Computed values

PBE+D3(BJ) run on WMo3S4Se4 (space group P3m1), +2.4% biaxial strain in the (0001) plane finished: E_strained − E_unstrained = 15.69 meV per atom, mean in-plane stress (negative in compression) = 5.595 GPa
SevenNet-l3i5 (machine-learned potential) run on Fe₂MnNi₉ (space group P4/mmm, no. 123), -1.5% biaxial strain in the (110) plane finished: E_strained − E_unstrained = 5.261 meV per atom, mean in-plane stress (negative in compression) = -5.132 GPa
PET-OMAD-S (machine-learned potential) run on rutile GeO₂ (space group P4₂/mnm, no. 136), -3.6% uniaxial strain along [001], other dimensions held finished: E_strained − E_unstrained = 21.79 meV per atom, uniaxial stress σ (positive in tension) = -21.30 GPa
LDA run on Sn2Si3 (space group C2/m), +2.4% shear strain between [001] and [010] finished: E_strained − E_unstrained = 2.420 meV per atom, τ = 1.334 GPa
MACE-MPA-0 (machine-learned potential) run on NbO₄Ti (space group I4̄m2, no. 119), +0.75% uniaxial strain along [100] finished: E_strained − E_unstrained = 0.233 meV per atom, uniaxial stress σ (positive in tension) = 0.831 GPa
r²SCAN run on Cd₄SSeTe₂ (space group P3m1, no. 156), +1.5% biaxial strain in the (0001) plane finished: E_strained − E_unstrained = 2.842 meV per atom, mean in-plane stress (negative in compression) = 1.096 GPa
MACE-MPA-0+D3(BJ) (machine-learned potential) run on HfZr2TiO8 (space group I-4), +3% biaxial strain in the (001) plane, other dimensions held finished: E_strained − E_unstrained = 33.06 meV per atom, mean in-plane stress (negative in compression) = 14.97 GPa
GFN1-xTB (tight binding) run on Ge3Si5 (space group Pm), -2.4% uniaxial strain along [100], other dimensions held finished: E_strained − E_unstrained = 5.938 meV per atom, uniaxial stress σ (positive in tension) = -3.533 GPa